Simulation summary

- YMnAlS4 (Imma, orthorhombic): r²SCAN electron effective mass along a 0.41 m0, electron effective mass along b 0.46 m0, effective electron mass in the c direction 0.51 m0
- Na4CdU3N8 (R-3m, rhombohedral): r²SCAN electron eff. mass (ab plane) 3.2 m0, effective electron mass in the c direction 12 m0
- Lu2GeO5 (P21/c, monoclinic): r²SCAN electron effective mass at 10° from [101] 0.42 m0, electron effective mass along b 0.44 m0, electron effective mass at 8° from [10−1] 0.45 m0
- BaSb (P-6m2, hexagonal): r2SCAN+rVV10 electron eff. mass (ab plane) 1.2 m0, effective electron mass in the c direction 0.052 m0
- La2MnTiS6 (P21/c, monoclinic): r²SCAN electron effective mass at 22° from [101] 3.1 m0, electron effective mass along b 3.2 m0, electron effective mass at 14° from [10−1] 8.5 m0
- NaCSO3Cl3·H2O (P21/c, monoclinic): r2SCAN+rVV10 effective electron mass in the c direction 3.4 m0, electron effective mass along b 5.2 m0, electron effective mass perpendicular to the bc plane 38 m0
- AuPO4 (C2/c): r²SCAN effective electron mass in the c direction 3.8 m0, electron effective mass along b 4.3 m0, electron effective mass perpendicular to the bc plane 9.2 m0
- Ac2ScInO6 (P21/c, monoclinic): r²SCAN electron effective mass along b 0.38 m0, electron mass 15° off the ab-plane normal 0.40 m0, me* at 15° from a 0.41 m0
- C6H5AgN2O2S (P21/c, monoclinic): r2SCAN+rVV10 effective electron mass in the c direction 4.9 m0, electron effective mass along b 37 m0
- LiNbO3-type ZnGeO3 (R3c): r²SCAN electron eff. mass (ab plane) 0.27 m0, effective electron mass in the c direction 0.26 m0
- LaCrO4Cl (C2/m): r²SCAN electron mass 7° off the ab-plane normal 2.7 m0, me* at 7° from a 3.5 m0, electron effective mass along b 5.8 m0
- C5H5N5 (P21/c, monoclinic): r2SCAN+rVV10 me* at 9° from a 1.9 m0, electron effective mass along b 5.1 m0, electron mass 9° off the ab-plane normal 8.0 m0
- CaBiVO5 (P-1, triclinic): r²SCAN conduction-band effective mass at 11° from the c axis 1.4 m0, electron effective mass at 19° from [1−10] 7.0 m0, electron effective mass at 20° from [11−1] 21 m0
- brannerite-type ZnV2O6 (C2/m): r²SCAN electron effective mass along b 2.0 m0, me* at 9° from a 5.2 m0, electron mass 9° off the ab-plane normal 13 m0
- Na4Ni3Sb2O10 (C2/m, monoclinic): r2SCAN+U electron effective mass along b 0.39 m0, electron effective mass along a 0.40 m0, electron effective mass perpendicular to the ab plane 0.49 m0
- CsLu(BH4)4 (I41/a, tetragonal): r²SCAN electron eff. mass (ab plane) 2.5 m0, effective electron mass in the c direction 1.2 m0